Compound, Symmetry, Case, Theory, Result
monoclinic Li4Pt3Pd3B2, "P2_1, No. 4", "neutral B monovacancy (site 1 of 2), 24-atom supercell", DFT-LDA, density of states within about 0.4 eV of the Fermi level 0.310 states/eV per atom
monoclinic NbMo3As4, "Pm, No. 6", "Ge atom occupying an As lattice site (site 1 of 4), 1 in every 16, with -1% equibiaxial strain parallel to (001) in the ordered crystal's frame", DFT (PBE), density of states within about 0.4 eV of the Fermi level 0.563 states/eV per atom
Th2Zn, I4/mcm, -, DFT (PBEsol), density of states within about 0.4 eV of the Fermi level 1.109 states/eV per atom
rhombohedral ordered GaAs0.4Sb0.6, "R3m, No. 160", "Ge atom occupying a Ga lattice site (site 4 of 5), dopant: Ge, 20%", r2SCAN meta-GGA, density of states within about 0.4 eV of the Fermi level 0.257 states/eV per atom
monoclinic ZrTiPd2Si4, "Pm, No. 6", -, DFT (PBE), density of states within about 0.4 eV of the Fermi level 0.373 states/eV per atom
cubic copper (Cu), "Fm-3m, No. 225", "neutral H interstitial, 27-atom supercell", DFT (PBE), density of states within about 0.4 eV of the Fermi level 0.294 states/eV per atom
Ge6SiC, P3m1, "Sn substituting for Ge (site 5 of 6), 1 in 24", GFN1-xTB (tight binding), density of states within about 0.4 eV of the Fermi level 0.203 states/eV per atom
AlB2-type yttrium diboride, -, -, DFT (PBE), "density of states within about 0.4 eV of the Fermi level 0.338 states/eV per atom; Drude plasma energy (mean over directions) 5.189 eV; Drude plasma energy (in the basal plane) 5.388 eV; Drude plasma energy (along c) 4.765 eV; resistivity times mean free path, ρλ (mean over directions) 11.54 10⁻¹⁶ Ω m²; resistivity times mean free path, ρλ (in the basal plane) 10.48 10⁻¹⁶ Ω m²"
R8 germanium, "R-3, No. 148", "substitutional B atom (site 2 of 2), 1-in-32 replacement", r2SCAN meta-GGA, density of states within about 0.4 eV of the Fermi level 0.105 states/eV per atom
IrPt2Ni5Si8, Pm, -, DFT (PBEsol), density of states within about 0.4 eV of the Fermi level 0.262 states/eV per atom
orthorhombic TaMo2N3, "Pmm2, No. 25", -, DFT (PBE), density of states within about 0.4 eV of the Fermi level 0.445 states/eV per atom
cubic CaMgNi4, "F-43m, No. 216", "neutral B interstitial, 24-atom supercell", DFT-LDA, density of states within about 0.4 eV of the Fermi level 0.801 states/eV per atom